crystal & space group & case & method & remark & result & measured \\
\hline
MgZnSiO4 & Imma & -1.2% axial strain in the [010] direction & rigid-ion Morse (force field) & - & strain-induced change in total energy 1.174 meV atom⁻¹; uniaxial stress σ (positive in tension) -3.319 GPa & - \\
Bi2RuAlO6 & Fm-3m & - & DFT-LDA & - & density of states within about 0.2 eV of the Fermi energy 0.457 states/eV per atom & - \\
CsCl-type NiMn & - & - & DFT-LDA & - & net magnetic moment μ 2.09 μB per atom & - \\
AlWCo4 & F-43m & - & GGA-PBEsol & - & net magnetic moment μ 0.20 μB per atom & - \\
Pd2BiAs & P-6m2 & - & PET-OMAD-S (machine-learned potential) & - & formation energy from the elements -0.26 eV/atom & - \\
layered α-LiAlO2 & - & (0001) plane strained biaxially by +1.5%, remaining dimensions unchanged & PBEsol+D3(BJ) & - & reciprocal of the direction-averaged inverse hole effective mass 1.720 mₑ; strain-induced change in total energy 5.366 meV atom⁻¹; avg. in-plane stress (+ = tension) 7.317 GPa & - \\
Na6Te2O8FCl & Fm-3m & - & SevenNet-l3i5 (machine-learned potential) & - & longitudinal wave velocity of the polycrystalline aggregate 4.039 km/s; shear sound speed (polycrystalline) 2.161 km/s; Debye temperature derived from elastic moduli 275.1 K & - \\
CdO & Fm-3m & - & PBE+D3(BJ) & - & calculated density 8.077 g/cm³; mean nearest-neighbour (NN) spacing 2.363 Å; a 4.727 Å; average distance from the Cd site to its 2 nearest neighbors 2.363 Å & density 8.2386 g/cm³ (rock salt, 300 K, X-ray density), a = 4.698 Å (cubic) \\
CaRh2O4 & Fd-3m & +3% shear strain between [001] and [110] & GGA-PBE & doubtful & electron effective mass 1.40 mₑ & - \\
CdInGaTe4 & P222 & - & PBEsol+D3(BJ) & - & calculated Eg 0.58 eV & - \\
wurtzite SiC & - & input structure: wurtzite (B4) & HSE06@PBE & - & calculated minimum vertical band gap 5.081 eV & SiC (3C, F-43m): smallest direct gap 6.0 eV (298 K) \\
HfTaNb2N4 & P2/m & - & GGA-PBEsol & - & volume 10.8 Å³/atom & - \\
BP & F-43m & on the lattice of BAs & HSE06 hybrid DFT & - & calculated Eg 2.26 eV & unstrained BP (F-43m): band gap 2.1 eV (indirect) \\
FeSi & P6/mmm & - & GGA-PBE & - & volume 13.0 Å³/atom & - \\
ScCu2 & I4/mmm & - & LAK & doubtful: it includes the strain energy of another functional's geometry & formation energy from the elements -0.19 eV/atom & - \\
TiSiC2 & P3m1 & P3m1 order with 25% unlike pairs & GGA-PBEsol & - & formation energy from the elements -0.12 eV/atom & - \\
ordered TlCl0.5I0.5 & - & 2D sheet, +1.5% in-plane biaxial strain & GGA-PBE & - & lowest zone-center optical phonon frequency (negative if imaginary) -44.61 cm⁻¹ & - \\
Sn2Ge6Se5Te3 & Pm & - & r²SCAN+rVV10 & - & calculated Eg 0.70 eV & - \\
InAl2N3 & P3m1 & - & PET-OMat-S (machine-learned potential) & without LO-TO splitting & highest phonon wavenumber at q = 0 (without LO–TO splitting) 766 cm⁻¹ & - \\
ordered Cd0.2Zn0.8O & Cm & (001) in-plane biaxial strain of +0.8% & GGA-PBEsol & - & volume 12.7 Å³/atom & - \\
CdHgSnSe4 & I-4 & - & PET-OMat-S (machine-learned potential) & - & volume 30.2 Å³/atom & - \\
IrCoAl2 & P2_1 & - & MACE-MPA-0 (machine-learned potential) & - & formation energy from the elements -0.63 eV/atom & - \\
Fe & Fm-3m & - & WC & doubtful & largest on-site spin moment 0.000 μ_B & Fe (γ (fcc)): ordered moment 0.7 μB (for Fe, precipitates in fcc copper, 1.5-4.6 K, neutron diffraction) \\
SnSe2 & - & 2D sheet & GGA-PBE & - & calculated minimum vertical band gap 1.105 eV & - \\